Calculated properties

high-pressure clinoenstatite (magnesium metasilicate) (space group C2/c), Ag atom occupying a Si lattice site (Ag_Si), substitution level 1/8; DFT (r2SCAN); substitution energy E_sub 11.8 eV
tetragonal Sr4In2N (space group I4_1/amd), B atom occupying a N lattice site (B_N), substitution level 1/4; r2SCAN+D3(BJ)-ATM (remark: doubtful: it includes the strain energy of another functional's geometry); substitution energy E_sub 4.9 eV